- cesium palladium antimonide (CsPdSb) in P4/nmm: GGA-PBE net magnetic moment 0.0 μB/atom
- sodium scandium zirconium sulfide (NaScZrS₄) in P2₁/m: r²SCAN net magnetic moment 0.0 μB/atom
- Eu4I5Br3 in Pm: r2SCAN+rVV10 net magnetic moment 2.3 μB/atom
- CdMgS₄Si in I-4: r²SCAN net magnetic moment 0.0 μB/atom
- manganese beryllium silicide (Mn₉Be₅Si₁₃) in I4mm: r²SCAN (remark: the magnetic order is undecided) net magnetic moment 0.0 μB/atom
- CsBaBr3 in C2/m: HSEsol net magnetic moment 0.0 μB/atom
- intermetallic BaAgSn in P6₃/mmc: r²SCAN net magnetic moment 0.0 μB/atom
- lanthanum thallium arsenide (La₃TlAs) in P6₃/mmc: r²SCAN net magnetic moment 0.2 μB/atom